We ran r2SCAN+rVV10 on the ligand transfer F* + HI → I* + HF, which hands I to a top Si atom (originally bonded to 3 O and 1 F) on amorphous SiO2 surface with an F coverage of 4.1 nm⁻² (1.45 nm² surface cell) (remark: one patch of a glass that a learned potential made; the surface is metastable, as it has a lower form) and found that its zero-point correction to the activation barrier (from the adsorbed state) is 0.00 eV, its zero-point correction to the transition-state energy (relative to the separated reactants) is 0.03 eV, its zero-point correction to the adsorption energy before reaction is 0.03 eV and its zero-point correction to the reaction energy (from the separated reactants to the separated products) is 0.04 eV.